Simulation summary

LAK on r2SCAN geometries run on amorphous indium gallium oxide with an atomic In:Ga ratio of 3:1, H atom (neighbours In at 1.80 Å (which has 5 O), In at 1.93 Å (6 O); nearest O at 2.34 and 2.44 Å) at interstitial H (charge -1; as H on metal; nearest metals In at 1.8 Å, In at 1.9 Å, In at 2.9 Å, In at 3.2 Å and In at 3.3 Å) (remark: such values missed their lab check, which had only other elements; a learned potential made the glass; usually not the lowest form at this charge) finished: quadrupole coupling C_Q of ²H = 0.085 MHz, field-gradient asymmetry η = 0.02